Computed values

Task: estimate the PBEsol on HSE06 geometries result for a nearest-neighbor V(O)–F(O) pair in monoclinic HfO₂ (space group No. 14) (charge 0, spin 1/2, on the O site with 4 Hf at a mean 2.20 Å and the O site with 3 Hf at a mean 2.08 Å, about C1 symmetry, nucleus: F with 3 Hf at 2.13 to 2.26 Å, part of the defect, 2.21 Å from the atom with the most spin) (remark: in a test radical the isotropic part was over 25% off the all-electron value).
Answer: a_iso(¹⁹F) 18.7 MHz and anisotropic ¹⁹F hyperfine constant b (A∥ = a + 2b) 18.9 MHz

Task: estimate the hybrid DFT (HSE06) result for a nearest-neighbor F(O)–C(O) pair in β-Ga₂O₃ (charge 0, spin 1/2, on the O site with 3 Ga at a mean 1.91 Å and the O site with 3 Ga at a mean 1.87 Å, about C1 symmetry, nucleus: F with 2 Ga at 1.89 to 2.14 Å, part of the defect, 2.99 Å from the atom with the most spin) (remark: this charge is never the stable one; in a test radical the isotropic part was over 25% off the all-electron value).
Answer: a_iso(¹⁹F) 13.0 MHz and anisotropic ¹⁹F hyperfine constant b (A∥ = a + 2b) 7.73 MHz

Task: estimate the DD-PBE0 on HSE06 geometries result for interstitial F next to interstitial F in bixbyite In2O3 (space group Ia-3) (charge -1, spin 1/2, about C1 symmetry, nucleus: F with 3 In at 2.19 to 2.26 Å and 3 O at 2.45 to 2.48 Å, part of the defect, 5.3 Å from the atom with the most spin).
Answer: a_iso(¹⁹F) 0.07 MHz, anisotropic ¹⁹F hyperfine constant b (A∥ = a + 2b) 1.52 MHz and Voronoi spin population of the atom 0.001 electrons

Task: estimate the DD-PBE0 on HSE06 geometries result for F on O's site next to interstitial F in InGaZnO4 (space group P2/m) (Ga and Zn ordered in rows, charge +1, spin 1/2, on the O site with 2 Ga and 2 Zn at a mean 1.99 Å, about C1 symmetry, nucleus: F with 1 Ga at 1.83 Å, part of the defect, 4.05 Å from the atom with the most spin).
Answer: a_iso(¹⁹F) -1.90 MHz, anisotropic ¹⁹F hyperfine constant b (A∥ = a + 2b) 1.19 MHz and Voronoi spin population of the atom 0.001 electrons

Task: estimate the r2SCAN on HSE06 geometries result for F on O's site next to interstitial H in alpha-quartz SiO2 (space group P3221) (charge -1, spin 1/2, about C1 symmetry, nucleus: F with 1 Si at 1.68 Å, part of the defect, 2.79 Å from the atom with the most spin) (remark: this charge is never the stable one; in a test radical the isotropic part was over 25% off the all-electron value).
Answer: a_iso(¹⁹F) 56.1 MHz and anisotropic ¹⁹F hyperfine constant b (A∥ = a + 2b) 58.8 MHz

Q: What does DD-PBE0 on HSE06 geometries give for Au on Si's site next to interstitial F in diamond cubic Si (space group Fd-3m) (charge -1, spin 1/2, about Cs symmetry, nucleus: F with 1 Si at 1.63 Å, part of the defect, 2.67 Å from the atom with the most spin) (remark: sensitive to the k-mesh; rough, as it's sensitive to the k-mesh)?
A: The a_iso(¹⁹F) is 53.6 MHz and the anisotropic ¹⁹F hyperfine constant b (A∥ = a + 2b) is 7.02 MHz.

Task: estimate the DD-PBE0 on HSE06 geometries result for a nearest-neighbor Hᵢ–F(O) pair in α-Al₂O₃ (space group No. 167) (charge +1, spin 1/2, about C1 symmetry, nucleus: F with 4 Al at 1.93 to 2.20 Å and 1 H at 2.01 Å, part of the defect, 2.01 Å from the atom with the most spin) (remark: this charge is never the stable one).
Answer: a_iso(¹⁹F) 314 MHz, anisotropic ¹⁹F hyperfine constant b (A∥ = a + 2b) 60.2 MHz and Voronoi spin population of the atom 0.031 electrons

Task: estimate the DD-PBE0 on HSE06 geometries result for a nearest-neighbor Fᵢ–V(Si) pair in 4H-SiC (space group No. 186) (4H polytype, charge 0, spin 3/2, on the hexagonal site of Si, about Cs symmetry, nucleus: F with 1 C at 1.44 Å, part of the defect, 2.45 Å from the atom with the most spin) (remark: a state with opposed spins is lower; not HSE06's ground state).
Answer: a_iso(¹⁹F) 356 MHz, anisotropic ¹⁹F hyperfine constant b (A∥ = a + 2b) -18.6 MHz and Voronoi spin population of the atom 0.132 electrons

Task: estimate the PBEsol on HSE06 geometries result for F on O's site in alpha-quartz GeO2 (space group P3121) (charge 0, spin 1/2, about C1 symmetry, nucleus: F with 1 Ge at 1.74 Å, part of the defect, 2.49 Å from the atom with the most spin) (remark: this charge is never the stable one; in a test radical the isotropic part was over 25% off the all-electron value).
Answer: a_iso(¹⁹F) 648 MHz and anisotropic ¹⁹F hyperfine constant b (A∥ = a + 2b) 105 MHz

Task: estimate the PBEsol on HSE06 geometries result for a nearest-neighbor Hᵢ–Fᵢ pair in m-ZrO₂ (charge +1, spin 1/2, about C1 symmetry, nucleus: F with 2 O at 2.14 to 2.31 Å and 3 Zr at 2.25 to 2.47 Å, part of the defect, 2.14 Å from the atom with the most spin) (remark: in a test radical the isotropic part was over 25% off the all-electron value).
Answer: a_iso(¹⁹F) 249 MHz and anisotropic ¹⁹F hyperfine constant b (A∥ = a + 2b) 165 MHz

Task: estimate the hybrid DFT (HSE06) result for F on N's site next to a vacancy of Ga in wurtzite GaN (space group P63mc) (charge +2, spin 3/2, about Cs symmetry, nucleus: F with 3 Ga at 2.09 to 2.14 Å, part of the defect, 3.56 Å from the atom with the most spin) (remark: a state with opposed spins is lower; the ground state is unsure; in a test radical the isotropic part was over 25% off the all-electron value).
Answer: a_iso(¹⁹F) 0.26 MHz and anisotropic ¹⁹F hyperfine constant b (A∥ = a + 2b) 2.20 MHz